First-principles data

C₁₃H₁₃ClN₄O (P1̄) / r2SCAN+rVV10 / electron effective mass: 6.10 electron masses
Sc6CoIn2 (P-62m) / r2SCAN / unscreened plasma energy of free electrons: 2.63 eV / least unscreened plasma energy over polarisations: 1.60 eV / lowest plasmon: 13.14 eV / plasmonic quality −ε1/ε2 at 633 nm: 0.01 / sunlight absorbed by an opaque piece: 49 % / daylight through a 10 nm film: 34 %
GaRuBaP (P4/nmm) / r2SCAN / interband ε2 (3 eV): 9.1 / interband ε2 (5 eV): 6.6
AlPd₂La₆ (Immm) / r2SCAN / volume: 30.7 Å³ per atom
ZrRb₂Cl₈ (C2/m) / r2SCAN+rVV10 / energy above hull: 70 meV/atom / cohesive energy: 3.54 eV/atom / density: 2.61 g/cm³
La2Pt4GaP3 (P-4m2) / HSE06 / computed band gap: 0.00 eV
Al₅Zn₃Ba₂ (P4̄m2) / r2SCAN / mean Bader charge (Ba): 1.15 e / mean Bader charge (Zn): -0.61 e / mean Bader charge (Al): -0.10 e
AuNi₄Tm (F4̄3m) / r2SCAN / mean Bader basin volume (Tm): 13.0 Å³ / mean Bader basin volume (Ni): 12.1 Å³ / mean Bader basin volume (Au): 19.5 Å³
Mo₄La₃O₁₆F (P1̄) / r2SCAN / shear modulus: 26.8 GPa / Young's modulus: 70.5 GPa / Poisson ratio: 0.32 / density: 4.80 g/cm³ / hydrostatic bulk modulus: 63.5 GPa / universal anisotropy index: 1.2
Tl₂Rb₂Cl₅ (Ima2) / r2SCAN+rVV10 / formation energy: -1.57 eV per atom
Cu₆Ba₂P₃ (P6̄2m) / r2SCAN / mean Bader basin volume (Ba): 27.3 Å³ / mean Bader basin volume (Cu): 14.8 Å³ / mean Bader basin volume (P): 25.5 Å³
CrInF₆ (R3̄) / r2SCAN+U shifted to the HSE06 gap / refractive index at long wavelengths: 1.52 / electronic permittivity: 2.31 / refractive index at 589 nm: 1.53 / birefringence at long wavelengths: 0.006 / birefringence at 589 nm: 0.006 / Abbe number: 65
InCrO3 (R-3) / r2SCAN+U / effective density of valence states at 300 K: 2.6e+20 per cm³ / distance to the next valence band of its spin: 0.13 eV / distance to the valence top of the other spin: 1.48 eV
In₄MnCaSe₈ (R3m) / r2SCAN+rVV10 / elastic constant (C11): 83.0 GPa / elastic constant (C12): 51.5 GPa / elastic constant (C13): 43.2 GPa / elastic constant (C33): 74.9 GPa / elastic constant (C44): 10.5 GPa / elastic constant (C14): 8.8 GPa
Mg₄RbAsP₂ (P4/mmm) / r2SCAN+rVV10 / hole mass (in the ab plane): 1.3 m_e / hole mass (along c): 0.72 m_e
Tl4SF2 (Cmcm) / r2SCAN+rVV10 / formation energy: -1.19 eV per atom
AuAg₂RbSe₂ (Pnnm) / r2SCAN+rVV10 / mean Bader charge (Rb): 0.80 e / mean Bader charge (Ag): 0.29 e / mean Bader charge (Au): -0.12 e / mean Bader charge (Se): -0.63 e
Zr₃Hf₂YN₆ (C2/m) / r2SCAN / interband ε2 (0.5 eV): 75 / interband ε2 (0.75 eV): 38 / interband ε2 (1 eV): 12 / interband ε2 (1.25 eV): 5.5 / interband ε2 (1.5 eV): 3.1 / interband ε2 (2 eV): 1.3
Ca₃Te₂Se (P3̄m1) / r2SCAN+rVV10 shifted to the HSE06 gap / computed onset above band gap: 1.08 eV / onset of direct absorption at 10 per μm: 3.61 eV / direct absorption at 589 nm: 0.00 per μm / efficiency of an ideal solar cell 0.5 μm thick by direct absorption: 1.2 %
Pt₄Co (I4/m) / r2SCAN / mean Bader basin volume (Co): 9.9 Å³ / mean Bader basin volume (Pt): 15.9 Å³
SnMnS₃ (Pnma) / r2SCAN+rVV10 / volume: 20.1 Å³ per atom
HfCuIn (P63mc) / r2SCAN / quadrupole coupling size (Cu): 0.695 MHz / highest NQR line (Cu): 0.348 MHz / field gradient Vzz (In): 7.56 ×10²¹ V/m² / field gradient's asymmetry (In): 0.00 / quadrupole coupling size (In): 141 MHz / highest NQR line (In): 23.5 MHz
pentahydrite (MgSO₄·5H₂O) / r2SCAN+rVV10 / bulk modulus: 28 GPa
Sn₄Cu₄Dy₃ (Immm) / r2SCAN / formation energy: -0.57 eV per atom